MoSiC2 (P-4m2) was studied in PBE, where its DOS near E_F (about ±0.2 eV) equals 0.692 states/eV per atom, its Fermi-surface average of v_F equals 3.801 10⁵ m/s, its Voigt–Reuss–Hill shear modulus equals 67.12 GPa, its isotropic Young's modulus in the Voigt–Reuss–Hill (VRH) scheme equals 181.5 GPa, its c11 equals 320.6 GPa and its c12 equals 107.1 GPa.

A nanosheet of ordered TiSiS₂Te₀.₅Se₁.₅ (at the lattice parameters of Sn₂Si₂S₄TeSe₃) was studied in PBEsol (remark: doubtful: a control may not isolate what it is meant to, or may not be quite as described), where its DOS near E_F (about ±0.2 eV) equals 0.185 states/eV per atom.

hexagonal diamond elemental tin (P6₃/mmc, hexagonal) was studied in PBE+SOC (remark: doubtful), where its DOS near E_F (about ±0.2 eV) equals 0.047 states/eV per atom.

Within PBE, CsCl-type CoSi (Pm-3m) is found to have a DOS near E_F (about ±0.2 eV) of 0.809 states/eV per atom, a Fermi-surface average of v_F of 2.508 10⁵ m/s, a near-E_F spin polarization of -58.10 %, a c11 of 193.6 GPa, a c12 of 206.2 GPa and a c44 of 67.75 GPa.

AuBiSeTe (P3m1, trigonal) (under an applied pressure of 2 GPa) was studied in PBE, where its DOS near E_F (about ±0.2 eV) equals 0.228 states/eV per atom and its Fermi-surface average of v_F equals 3.281 10⁵ m/s.

Within r²SCAN, Cu₂Mg (Fd3̄m, cubic) (under an applied pressure of 20 GPa) is found to have a DOS near E_F (about ±0.2 eV) of 0.391 states/eV per atom.

C₂N₃Nb₃Zr₂ (I4mm, tetragonal) (-1.5% biaxial strain parallel to (100)) was studied in r²SCAN, where its DOS near E_F (about ±0.2 eV) equals 0.358 states/eV per atom, its E(ε) − E(0) equals 9.128 meV atom⁻¹ and its average in-plane stress (tensile positive) equals -7.890 GPa.

Within PBE+D3(BJ), ReSTe (R3m, rhombohedral) (-1% biaxial strain parallel to (0001)) is found to have a DOS near E_F (about ±0.2 eV) of 0.745 states/eV per atom, a Fermi-surface average of v_F of 3.223 10⁵ m/s, an E(ε) − E(0) of 1.889 meV atom⁻¹ and an average in-plane stress (tensile positive) of -1.389 GPa.

Within PBE+D3(BJ), F₂NNa₄P (P3m1, trigonal) (under an applied pressure of 9 GPa) is found to have a DOS near E_F (about ±0.2 eV) of 0.148 states/eV per atom.

GeSi₅W₃ (Cm, monoclinic) (+4.5% shear, axes [001] and [010]) was studied in optB88-vdW (remark: doubtful), where its DOS near E_F (about ±0.2 eV) equals 0.118 states/eV per atom.

CoCu2Ni (P3m1) was studied in r²SCAN, where its DOS near E_F (about ±0.2 eV) equals 0.687 states/eV per atom, its Fermi-surface average of v_F equals 4.146 10⁵ m/s, its near-E_F spin polarization equals -57.68 % and its maximum atom-resolved spin moment equals 1.908 μ_B.

hexagonal close-packed platinum was studied in PBEsol, where its DOS near E_F (about ±0.2 eV) equals 1.875 states/eV per atom and its Fermi-surface average of v_F equals 3.775 10⁵ m/s.

Within WC, B₂C₆Cs (Amm2, orthorhombic) (ε_[010] = -1.6%, uniaxial) (remark: doubtful: the k-mesh, or the interpolation on it, may be too coarse) is found to have a DOS near E_F (about ±0.2 eV) of 0.214 states/eV per atom.

Within PBE, CoMoRuTi (Pmmm, orthorhombic) is found to have a DOS near E_F (about ±0.2 eV) of 1.306 states/eV per atom and a Fermi-surface average of v_F of 3.532 10⁵ m/s.

Within PBE, ordered Ta₀.₅Nb₀.₅Ru₃ (P4/mmm, tetragonal) is found to have a DOS near E_F (about ±0.2 eV) of 1.131 states/eV per atom.

Within PBE+D3(BJ), ordered In₀.₅Ga₀.₅P₀.₅Sb₀.₅ (R3m, rhombohedral) is found to have a DOS near E_F (about ±0.2 eV) of 0.155 states/eV per atom and a Fermi-surface average of v_F of 3.750 10⁵ m/s.